Computed values

PtNi3Al4 (Im-3m) | DFT (PBEsol) | bulk modulus B 179 GPa
SrAgTeCl (P4/nmm) | DFT (PBEsol) | bulk modulus B 41 GPa